{"compound": "WGe2/4H-SiC(0001) metal-semiconductor junction", "method": "r²SCAN", "specific interface energy γ_i [J/m2]": 2.08}
{"compound": "TaB2/6H-SiC(000-1) metal-semiconductor junction", "method": "r²SCAN", "specific interface energy γ_i [J/m2]": 1.39}
{"compound": "W2B/AlSb(001) metal-semiconductor junction", "method": "r²SCAN", "specific interface energy γ_i [J/m2]": 1.76}
{"compound": "VNi3/H-terminated diamond(001) metal-semiconductor junction", "method": "r²SCAN", "specific interface energy γ_i [J/m2]": 2.45}
{"compound": "Ni2Si/H-terminated diamond(001) metal-semiconductor junction", "method": "r²SCAN", "specific interface energy γ_i [J/m2]": 2.09}
{"compound": "Ti/AlSb(001) metal-semiconductor junction", "method": "r²SCAN", "specific interface energy γ_i [J/m2]": 0.11}
{"compound": "ScNi2Ga/Ge(001) metal-semiconductor junction", "method": "r²SCAN", "specific interface energy γ_i [J/m2]": 0.14}
{"compound": "Ni2In3 on CdTe(001)", "method": "r²SCAN", "specific interface energy γ_i [J/m2]": 0.71}
{"compound": "ZrPt3/3C-SiC(001) metal-semiconductor junction", "method": "r²SCAN", "specific interface energy γ_i [J/m2]": 1.14}
{"compound": "YGe/6H-SiC(0001) metal-semiconductor junction", "method": "r²SCAN", "specific interface energy γ_i [J/m2]": 1.69}
{"compound": "RhAs on ZnS(001)", "method": "r²SCAN", "specific interface energy γ_i [J/m2]": 1.27}
{"compound": "RhBi/6H-SiC(0001) metal-semiconductor junction", "method": "r²SCAN", "specific interface energy γ_i [J/m2]": 1.06}
{"compound": "V3Ir/Ge(111) metal-semiconductor junction", "method": "r²SCAN", "specific interface energy γ_i [J/m2]": 1.00}
{"compound": "Er on 6H-SiC(0001)", "method": "r²SCAN", "specific interface energy γ_i [J/m2]": 0.90}
{"compound": "Ni4B3 on Ge(110)", "method": "r²SCAN", "specific interface energy γ_i [J/m2]": 0.95}
{"compound": "ZrNi/AlN(0001) metal-semiconductor junction", "method": "r²SCAN", "specific interface energy γ_i [J/m2]": 1.85}
{"compound": "W5Si3/Si(111) metal-semiconductor junction, with Cl segregated at the interface", "method": "r²SCAN", "specific interface energy γ_i [J/m2]": 1.22}
{"compound": "AuSn on 3C-SiC(001)", "method": "r²SCAN", "specific interface energy γ_i [J/m2]": 1.30}
{"compound": "NiAs/ZnTe(001) metal-semiconductor junction", "method": "r²SCAN", "specific interface energy γ_i [J/m2]": 0.89}
{"compound": "FeB4 on c-BN(110)", "method": "r²SCAN", "specific interface energy γ_i [J/m2]": 4.54}
{"compound": "Sm/6H-SiC(0001) metal-semiconductor junction", "method": "r²SCAN", "specific interface energy γ_i [J/m2]": 1.14}
{"compound": "ZrNi/O-terminated diamond(001) metal-semiconductor junction", "method": "r²SCAN", "specific interface energy γ_i [J/m2]": -5.26}
{"compound": "GdSi/InGaP2(110) metal-semiconductor junction", "method": "r²SCAN", "specific interface energy γ_i [J/m2]": -1.02}
{"compound": "TaMoN on GaAs(001)", "method": "r²SCAN", "specific interface energy γ_i [J/m2]": 0.52}
{"compound": "TaSi2/BP(110) metal-semiconductor junction", "method": "r²SCAN", "specific interface energy γ_i [J/m2]": 2.25}
{"compound": "RhSi on InAlAs2(110)", "method": "r²SCAN", "specific interface energy γ_i [J/m2]": 1.21}
{"compound": "YSb/AlN(0001) metal-semiconductor junction", "method": "r²SCAN", "specific interface energy γ_i [J/m2]": 1.40}
{"compound": "Na/GaP(001) metal-semiconductor junction", "method": "r²SCAN", "specific interface energy γ_i [J/m2]": -0.07}
{"compound": "ScAg on GaAs(110)", "method": "r²SCAN", "specific interface energy γ_i [J/m2]": -0.94}
{"compound": "TiAl/4H-SiC(000-1) metal-semiconductor junction", "method": "r²SCAN", "specific interface energy γ_i [J/m2]": 0.69}
{"compound": "W/c-BN(001) metal-semiconductor junction", "method": "r²SCAN", "specific interface energy γ_i [J/m2]": 5.13}
{"compound": "ZrNi3/GaN(10-10) metal-semiconductor junction", "method": "r²SCAN", "specific interface energy γ_i [J/m2]": 0.46}